Simulation summary

bare monoclinic HfO$_{2}$(-111) substrate, ordered monolayer of the thiol C7H8S (R-SH → RS* + H*, R = benzyl, H* on a surface anion), grafting density 4.58 molecules/nm², 2 per simulation cell / optB88-vdW on rev-vdW-DF2 geometries (remark: not checked against measurements; protons moved, so the layer isn't quite the equation's product) / monolayer formation energy per molecule from the uncoated substrate and the vapor (negative values favorable): -1.75 eV
pristine Cu(100), ordered monolayer of the phosphonic acid C6H7O3P (R-PO(OH)2 → RPO3H* + ½ H2, R = phenyl), grafting density 4.51 molecules/nm², 2 per simulation cell / BEEF-vdW on rev-vdW-DF2 geometries (remark: not checked against measurements) / monolayer formation energy per molecule from the uncoated substrate and the vapor (negative values favorable): -1.41 eV / bare-surface work function Φ$_{0}$: 4.73 eV
pristine W(110), ordered monolayer of the phosphonic acid C11H25O3P (R-PO(OH)2 → RPO3H* + ½ H2, R = undecyl), grafting density 4.04 molecules/nm², 2 per simulation cell / rev-vdW-DF2 (remark: not checked against measurements) / monolayer formation energy per molecule from the uncoated substrate and the vapor (negative values favorable): -3.55 eV / grafting energy per unit area from the vapour onto the ungrafted surface (negative = favourable): -14.4 eV/nm² / bare-surface work function Φ$_{0}$: 5.12 eV
bare α-Al2O3(0001), ordered monolayer of C6H6O (R-OH → RO* + H*, R = phenyl, H* on a surface anion), 3.41 molecules per nm², 2 per cell / r2SCAN+rVV10 on rev-vdW-DF2 geometries (remark: not checked against measurements) / monolayer formation energy per molecule from the uncoated substrate and the vapor (negative values favorable): -2.36 eV
bare Mo(110), ordered monolayer of the amine C18H39N (R-NH2 → RNH2*, R = octadecyl), 3.58 molecules per nm², 1 per cell / r2SCAN+rVV10 on rev-vdW-DF2 geometries (remark: not checked against measurements) / monolayer formation energy per molecule from the uncoated substrate and the vapor (negative values favorable): -2.75 eV / bare-surface work function Φ$_{0}$: 4.76 eV